| Formula | Symmetry | Case | Theory | Remark | Result |
|---|---|---|---|---|---|
| W₂ZrS₅Se | Cm, No. 8 | P = 3 GPa | r2SCAN+rVV10 | - | min. optical phonon freq. at Γ (imag. as negative) 56.04 cm-1 |
| H₂SeCl | P1, No. 1 | P = 4 GPa | HSE06+D3(BJ) | - | min. optical phonon freq. at Γ (imag. as negative) 40.05 cm-1 |
| spinel In₂CdO₄ | Fd3̄m, No. 227 | (111) plane strained biaxially by +2.4%, remaining dimensions unchanged | PBEsol | - | min. optical phonon freq. at Γ (imag. as negative) 84.42 cm-1 |
| Al₃CuCo₂ | Cmmm, No. 65 | - | HSE06 | - | min. optical phonon freq. at Γ (imag. as negative) 92.70 cm-1 |
| Cd₃MgS₄ | P4̄3m, No. 215 | - | PBEsol | - | min. optical phonon freq. at Γ (imag. as negative) 52.88 cm-1 |
| RhRb₃H₆ | Fm3̄m, No. 225 | - | PET-OMat-S (machine-learned potential) | - | min. optical phonon freq. at Γ (imag. as negative) 70.86 cm-1 |
| InCdRbF₆ | P312, No. 149 | - | SevenNet-l3i5 (machine-learned potential) | - | min. optical phonon freq. at Γ (imag. as negative) 67.18 cm-1 |
| CrVNb₄C₂N₄ | Cm, No. 8 | - | r²SCAN | - | min. optical phonon freq. at Γ (imag. as negative) 175.1 cm-1 |
| VCrO2 | R-3m | - | SevenNet-l3i5 (machine-learned potential) | not the ground state; doubtful: it relaxed to a cell whose proportions differ from the given one's by over 8% | min. optical phonon freq. at Γ (imag. as negative) -434.1 cm-1 |
| BaMgAg2V2O8 | P-3 | +1.5% uniaxial strain along [1-100] | PBEsol | - | min. optical phonon freq. at Γ (imag. as negative) 29.71 cm-1 |
| Cd₃SnSTe₃ | Pm, No. 6 | - | PBEsol | - | min. optical phonon freq. at Γ (imag. as negative) 24.94 cm-1 |
| ZnCdS₂ | R3m, No. 160 | - | r²SCAN | - | min. optical phonon freq. at Γ (imag. as negative) 34.18 cm-1 |
| TaLiO₂ | P6₃/mmc, No. 194 | - | PBEsol | - | min. optical phonon freq. at Γ (imag. as negative) 53.16 cm-1; relative permittivity εr (electronic contribution, averaged over directions) 7.707; long-wavelength refractive index n∞ averaged over polarisation directions 2.776; birefringence Δn (ne − no) -1.158 |
| HfSeH₂ | Pmn2₁, No. 31 | -1% strain applied along the [100] axis | r²SCAN | - | min. optical phonon freq. at Γ (imag. as negative) 89.88 cm-1 |
| BiIrTi | F4̄3m, No. 216 | P = 2 GPa | vdW-DF-cx | - | min. optical phonon freq. at Γ (imag. as negative) 168.5 cm-1 |
| ScIrPdIn | I-4m2 | - | HSE06 | - | min. optical phonon freq. at Γ (imag. as negative) 107.5 cm-1 |
| Cd3HgZn3S7 | R3m | - | r²SCAN | - | min. optical phonon freq. at Γ (imag. as negative) 18.60 cm-1; lattice thermal conductivity (κxx + κyy + κzz)/3 at 300 K 2.292 W m⁻¹ K⁻¹; κ_lat ⊥ c at 300 K 2.841 W m⁻¹ K⁻¹; κl,avg (300 K, no isotope scattering) 2.342 W m⁻¹ K⁻¹ |
| V₂Nb₄CN₅ | P3m1, No. 156 | - | PBEsol | - | min. optical phonon freq. at Γ (imag. as negative) 81.92 cm-1; phonon contribution to the basal-plane electrical resistivity at 300 K 18.65 μΩ-cm; phonon-induced electrical resistivity in the c direction at 300 K 55.10 μΩ-cm; electron-phonon coupling constant λ 0.259; electron mean free path at 300 K 8.134 nm |
| In2SeS | R3m | - | MACE-MPA-0 (machine-learned potential) | - | min. optical phonon freq. at Γ (imag. as negative) 43.79 cm-1 |
| NiVTi₂ | P4/mmm, No. 123 | - | PET-OMat-S (machine-learned potential) | - | min. optical phonon freq. at Γ (imag. as negative) 158.0 cm-1 |
| Bi₄O₇ | P1̄, No. 2 | -1.5% equibiaxial strain in (100) | r²SCAN | - | min. optical phonon freq. at Γ (imag. as negative) 53.25 cm-1; relative permittivity εr (electronic contribution, averaged over directions) 6.177; long-wavelength refractive index n∞ averaged over polarisation directions 2.485 |
| CuAuZr₂ | I4/mmm, No. 139 | - | PET-OMat-S (machine-learned potential) | doubtful: it relaxed to a cell whose proportions differ from the given one's by over 8% | min. optical phonon freq. at Γ (imag. as negative) 83.95 cm-1 |
| Zn₃Cd₄S₆Se | R3m, No. 160 | (0001) plane strained biaxially by +1%, remaining dimensions unchanged | SevenNet-l3i5 (machine-learned potential) | - | min. optical phonon freq. at Γ (imag. as negative) 23.44 cm-1 |
| ZnCd4SSe4 | Imm2 | +1.5% shear strain between [100] and [010] | HSE06 | - | min. optical phonon freq. at Γ (imag. as negative) 37.01 cm-1 |